formula & symmetry & case & theory & result \\
\hline
CrMoO4 & I41md & - & r²SCAN+U & density 5.53 g/cm³; energy above competing phases -12 meV/atom \\
ordered Hf$_{0.5}$Ti$_{0.5}$CrGe & P$\bar{6}$2m, No. 189 & - & r2SCAN meta-GGA & shear modulus 91 GPa; Young's modulus 220 GPa \\
RuRe$_2$O$_6$ (ruthenium rhenium oxide) & P4$_2$/mnm, No. 136 & - & r2SCAN meta-GGA & density 9.86 g/cm³; energy above competing phases 112 meV/atom; cohesive energy 5.73 eV/atom; states at Fermi level 0.29 per eV per atom \\
Cd$_2$BeO$_3$ (cadmium beryllium oxide) & Cmc2$_1$, No. 36 & - & HSE06 hybrid DFT & net magnetic moment 0.00 μB/atom \\
Rb$_2$Mg$_3$GeP$_4$ & C222, No. 21 & - & derived from AFQMC on cohesion (with the RPA's size correction) & correlation contribution to the cohesive energy 1.40 eV per atom \\
Hf-Fe-Zn compound HfFeZn$_2$ & R$\bar{3}$m, No. 166 & - & r2SCAN meta-GGA & density 9.92 g/cm³; energy above competing phases 154 meV/atom; cohesive energy 3.57 eV/atom; states at Fermi level 0.57 per eV per atom \\
Ni-Pd-Pt compound Ni$_3$PdPt$_2$ & P4/mmm, No. 123 & double counting: fixed, kelvin: 600 & PBEsol+DMFT at 600 K with a fixed double counting, paramagnetic & paramagnet's gap by DMFT 0.0 eV; mass enhancement by DMFT 1.70; electronic heat capacity coefficient γ by DMFT, per formula unit 46.9 mJ/(mol K²); paramagnet's largest lasting local moment along one axis by DMFT 0.40 μB; largest instantaneous local moment along one axis by DMFT 1.08 μB \\
Mn-Ni-Cu-Al compound Mn$_4$Ni$_5$Cu$_6$Al & P4/mmm, No. 123 & - & r2SCAN meta-GGA & formation energy -0.13 eV/atom \\
GdNi$_3$O$_6$ (gadolinium nickel oxide) & P2$_1$/c, No. 14 & - & r²SCAN+U & lead of parallel spins over the best other order 2 meV per magnetic atom \\
TiMo6Se2S6 & R-3 & - & r2SCAN meta-GGA & bulk modulus 78 GPa \\
Ti$_2$Nb$_7$WSe$_{16}$ (titanium niobium tungsten selenide) & P$\bar{6}$m2, No. 187 & double counting: fixed, bands: r2scan, kelvin: 600 & r²SCAN+DMFT at 600 K with a fixed double counting, paramagnetic & paramagnet's gap by DMFT 0.0 eV; paramagnet's largest lasting local moment along one axis by DMFT 0.81 μB; largest instantaneous local moment along one axis by DMFT 1.67 μB \\
Ca-Ag-Bi compound CaAgBi & Pnma, No. 62 & (101) surface & r²SCAN+rVV10 & surface energy 0.79 J/m2 \\